First-principles data

PW91 predicts that CuS in P42/mmc (+3% uniaxial strain along [110]) has an average DOS within approximately ±0.2 eV of the Fermi level of 0.390 states/eV per atom and an average electron speed at the Fermi level of 6.222 10⁵ m/s.

HSE gives a sheet of PbO a computed energy band gap of 3.37 eV.

LDA gives BaCoNiAs2 in I-4m2 (remark: doubtful) a magnetization M of 0.08 Bohr magnetons per atom.

GGA-PBE gives monoclinic NiPt$_{2}$ZrGe$_{4}$ in Pm (-1% uniaxial strain parallel to [010]) an average DOS within approximately ±0.2 eV of the Fermi level of 0.501 states/eV per atom, a total energy per atom referenced to zero strain of 0.410 meV per atom and a uniaxial tensile stress (negative in compression) of -0.827 GPa.